Simulation summary

formula, system, functional, remark, initial-state O 1s core-level binding energy shift relative to the O average in the defect-free film [eV], "ΔE_B(O 1s, initial state) with respect to the same site in the defect-free cell [eV]"
InGaZnO₄ (amorphous), "O atom (bonded to 1 In, 1 Ga and 1 Zn; 3.04 Å from the defect) at interstitial H (charge -1; as a hydroxyl; nearest metals Zn at 2.3 Å, Ga at 2.5 Å, Zn at 2.8 Å, Ga at 2.9 Å and Ga at 3.2 Å)", DFT (r2SCAN), "not checked against measurements; a learned potential made the glass; it may ionize in a larger cell; metals trap two of the electrons, and in HSE06 such forms are almost never as stable as charge +1; includes a lasting rearrangement of the glass; without the cell's charged background, about 0.2 eV higher per unit of positive charge; with the core hole its sign may differ", -0.13, -0.42